Computed values

Si vacancy with added 3 H near the interface of HfO2/SiO2 on Si(001), distance from interface 1 3.0 Å, within Si, upper (001) face adjoining SiO2; DFT-r2SCAN (remark: one site in one model; not checked against measurements); Eb(3 H), free-atom reference, positive if bound, EF at EC(Si) 9.02 eV
Ga vacancy with added 3 H near the interface of SiO2 on the polar faces of GaN, distance from interface 1 3.3 Å, within GaN, (0001) Ga-face in contact with SiO2; HISS (remark: one site in one model; the defect moves or rebonds away from this site; not checked against measurements); E_bind (positive = bound) referenced to 3 H atoms in vacuum, EF = EV of GaN 11.86 eV